[SevenNet-l3i5+D3(BJ) (machine-learned potential)] elpasolite cesium sodium lanthanum bromide [No. 225]: volume per atom = 38.4 Å^3/atom
[hybrid DFT (HSE06)] RbGeH3 [P21/m]: volume per atom = 19.5 Å^3/atom
[r2SCAN+D3(BJ)] Hf2VS4Te2 [No. 12]: volume per atom = 24.9 Å^3/atom
[HISS] K6H4ClF [No. 12]: volume per atom = 23.5 Å^3/atom